{"compound": "wurtzite ZnO", "space_group": "P63mc", "system": "Li on Zn's site next to Li on Zn's site, charge -1, spin 1/2, about C1 symmetry, nucleus: Zn with 4 O at 1.95 to 1.98 Å, 1.98 Å from the atom with the most spin", "method": "DFT-HSE06", "remark": "the isotropic part lacks core polarization", "⁶⁷Zn isotropic hyperfine interaction A_iso [MHz]": -20.0, "axial component (A∥ − A_iso)/2 of the ⁶⁷Zn hyperfine tensor [MHz]": -1.94}